{"formula": "amorphous indium gallium zinc oxide with an atomic ratio of In:Ga:Zn = 1:4:1", "case": "Zn atom (bonded to 5 O; 3.24 Å from the defect) at interstitial H (charge -1; as a hydroxyl; nearest metals Ga at 2.4 Å, Zn at 2.5 Å, Ga at 2.8 Å, In at 2.8 Å and Zn at 3.0 Å)", "xc": "DFT (r2SCAN)", "remark": "not checked against measurements; a learned potential made the glass; metals trap two of the electrons, and in HSE06 such forms are almost never as stable as charge +1; without the cell's charged background, about 0.2 eV higher per unit of positive charge; with the core hole its sign may differ", "initial-state Zn 1s binding-energy shift (relative to its element's mean in the defect-free film) [eV]": 0.17, "initial-state Zn 1s binding-energy shift (relative to the same atom without the defect) [eV]": 0.12}
{"formula": "amorphous indium gallium zinc oxide with an atomic ratio of In:Ga:Zn = 5:1:6", "case": "Zn atom (bonded to 5 O; 3.64 Å from the defect) at interstitial H (charge -1; as H on metal; nearest metals In at 1.8 Å, In at 1.9 Å, In at 2.8 Å, Ga at 3.1 Å and In at 3.5 Å)", "xc": "DFT (r2SCAN)", "remark": "not checked against measurements; a learned potential made the glass; usually not the lowest form at this charge; includes a lasting rearrangement of the glass; without the cell's charged background, about 0.2 eV higher per unit of positive charge; with the core hole its sign may differ", "initial-state Zn 1s binding-energy shift (relative to its element's mean in the defect-free film) [eV]": -0.11, "initial-state Zn 1s binding-energy shift (relative to the same atom without the defect) [eV]": -0.20}
{"formula": "amorphous indium gallium zinc oxide with an atomic ratio of In:Ga:Zn = 3:1:2", "case": "Zn atom (bonded to 4 O; 3.31 Å from the defect) at an O vacancy with one H 4.4 Å away (charge -1; as H on metal; the missing O was bonded to 3 In; the metals nearest to the vacant site are In at 1.5 Å, In at 2.2 Å, Ga at 2.5 Å, In at 2.7 Å and In at 3.5 Å)", "xc": "DFT (r2SCAN)", "remark": "not checked against measurements; a learned potential made the glass; it may ionize in a larger cell; metals trap two of the electrons, and in HSE06 such forms are almost never as stable as charge +1; includes a lasting rearrangement of the glass; without the cell's charged background, about 0.2 eV higher per unit of positive charge; with the core hole its sign may differ", "initial-state Zn 1s binding-energy shift (relative to its element's mean in the defect-free film) [eV]": 0.21, "initial-state Zn 1s binding-energy shift (relative to the same atom without the defect) [eV]": 0.00}
{"formula": "amorphous indium gallium zinc oxide with an atomic ratio of In:Ga:Zn = 1:1:4", "case": "Zn atom (bonded to 3 O and 1 H; to 4 O without the defect; 1.71 Å from the defect) at interstitial H (charge -1; as H on metal; nearest metals Zn at 1.6 Å, Zn at 1.7 Å, In at 2.9 Å, In at 2.9 Å and Zn at 3.0 Å)", "xc": "DFT (r2SCAN)", "remark": "not checked against measurements; a learned potential made the glass; usually not the lowest form at this charge; without the cell's charged background, about 0.2 eV higher per unit of positive charge; with the core hole its sign may differ", "initial-state Zn 1s binding-energy shift (relative to its element's mean in the defect-free film) [eV]": 0.24, "initial-state Zn 1s binding-energy shift (relative to the same atom without the defect) [eV]": 0.11}
{"formula": "In-Zn-O in the amorphous phase (In:Zn at. ratio 1:1)", "case": "Zn atom (bonded to 4 O; 3.33 Å from the defect) at an O vacancy with one H 4.1 Å away (charge -1; as H on metal; the missing O was bonded to 2 In and 2 Zn; the metals nearest to the vacant site are Zn at 1.6 Å, In at 1.8 Å, In at 2.5 Å, In at 3.1 Å and Zn at 3.3 Å)", "xc": "DFT (r2SCAN)", "remark": "not checked against measurements; a learned potential made the glass; metals trap two of the electrons, and in HSE06 such forms are almost never as stable as charge +1; without the cell's charged background, about 0.2 eV higher per unit of positive charge; with the core hole its sign may differ", "initial-state Zn 1s binding-energy shift (relative to its element's mean in the defect-free film) [eV]": 0.26, "initial-state Zn 1s binding-energy shift (relative to the same atom without the defect) [eV]": -0.03}
{"formula": "amorphous indium gallium zinc oxide with an atomic ratio of In:Ga:Zn = 3:1:1", "case": "Zn atom (bonded to 4 O; to 3 O without the defect; 3.68 Å from the defect) at an O vacancy holding two H (charge 0; as two H on metals; the missing O was bonded to 3 In and 1 Zn; nearest metals In at 2.1 Å, In at 2.1 Å, Zn at 2.3 Å, In at 2.5 Å and Zn at 2.9 Å)", "xc": "DFT (r2SCAN)", "remark": "not checked against measurements; a learned potential made the glass; with the core hole its sign may differ", "initial-state Zn 1s binding-energy shift (relative to its element's mean in the defect-free film) [eV]": 0.32, "initial-state Zn 1s binding-energy shift (relative to the same atom without the defect) [eV]": -0.32}
{"formula": "amorphous indium gallium zinc oxide with an atomic ratio of In:Ga:Zn = 1:3:6", "case": "Zn atom (bonded to 4 O; 2.21 Å from the defect) at an O vacancy (charge +2; the missing O was bonded to 1 In and 3 Zn; nearest metals Zn at 2.2 Å, Zn at 2.2 Å, Zn at 2.3 Å, In at 2.4 Å and Zn at 3.0 Å)", "xc": "DFT (r2SCAN)", "remark": "not checked against measurements; a learned potential made the glass; includes a lasting rearrangement of the glass; without the cell's charged background, about 0.2 eV higher per unit of positive charge; with the core hole its sign may differ", "initial-state Zn 1s binding-energy shift (relative to its element's mean in the defect-free film) [eV]": 0.39, "initial-state Zn 1s binding-energy shift (relative to the same atom without the defect) [eV]": 0.48}
{"formula": "amorphous indium gallium zinc oxide with an atomic ratio of In:Ga:Zn = 1:1:2", "case": "Zn atom (bonded to 3 O and 1 H; to 4 O without the defect; 1.89 Å from the defect) at an O vacancy with one H 3.4 Å away (charge -1; as H on metal; the missing O was bonded to 1 Ga and 3 Zn; the metals nearest to the vacant site are Zn at 1.5 Å, Ga at 1.6 Å, Zn at 2.8 Å, Zn at 3.3 Å and Zn at 3.4 Å)", "xc": "DFT (r2SCAN)", "remark": "not checked against measurements; a learned potential made the glass; metals trap two of the electrons, and in HSE06 such forms are almost never as stable as charge +1; without the cell's charged background, about 0.2 eV higher per unit of positive charge; with the core hole its sign may differ", "initial-state Zn 1s binding-energy shift (relative to its element's mean in the defect-free film) [eV]": 0.91, "initial-state Zn 1s binding-energy shift (relative to the same atom without the defect) [eV]": 1.06}